DFT results

CdSnS2 (P4/mmm) by optB88-vdW (remark: without LO-TO splitting) => maximum zone-center phonon frequency (no LO-TO splitting) 172 cm-1
Cu2PS4 (I-42m), +2.4% equibiaxial strain in (001) by r²SCAN+D3(BJ)-ATM => near-Fermi-level density of states (DOS, window half-width ≈ 0.2 eV) 0.912 states/eV per atom, strain energy Es 0.818 meV/atom, average of the two in-plane principal stresses (tension taken as positive) 0.234 GPa
Pb5S2Se2Te (R3m) by AM05 => enthalpy of formation -0.49 eV/atom
GeO (germanium monoxide) (Pca21) by r²SCAN+rVV10 => cell parameter a 5.054 angstrom, length of lattice vector b 5.269 angstrom, c 4.739 angstrom, D_calc 4.665 g/cc, mean distance to the closest neighbouring atom 1.918 angstrom, average distance between Ge and its 3 nearest neighbours 1.936 angstrom
BaCu2O2 (I41/amd), +2.25% shear strain between [001] and [100] by DFT-PBEsol => strain energy Es 0.431 meV/atom, shear component of the stress tensor 0.382 GPa
Mo2PtTi (F-43m) by DFT-r2SCAN => enthalpy of formation -0.25 eV/atom
CdS3Te2Zn4 (R3m), at 1 GPa by WC => volume per atom 23.8 Å³/atom
GeO4Sn (I-4m2), -2.4% equibiaxial strain in (001) by DFT-r2SCAN => strain energy Es 12.57 meV/atom, average of the two in-plane principal stresses (tension taken as positive) -6.816 GPa
B2Co3Sc (P6/mmm) by DFT-r2SCAN => near-Fermi-level density of states (DOS, window half-width ≈ 0.4 eV) 0.552 states/eV per atom
Al3InP2Sb2 (P3m1), +1.5% uniaxial deformation along [1-100] by DFT-PBEsol (remark: without LO-TO splitting) => maximum zone-center phonon frequency (no LO-TO splitting) 419 cm-1
cadmoselite (cadmium selenide), +1% equibiaxial strain in (10-10) by PET-OMat-S (machine-learned potential) (remark: without LO-TO splitting) => maximum zone-center phonon frequency (no LO-TO splitting) 170 cm-1
F6SbSc (R-3) by PET-MAD-S 1.6+D3(BJ) (machine-learned potential) (remark: doubtful: it relaxed to a cell whose proportions differ from the given one's by over 8%; without LO-TO splitting) => maximum zone-center phonon frequency (no LO-TO splitting) 542 cm-1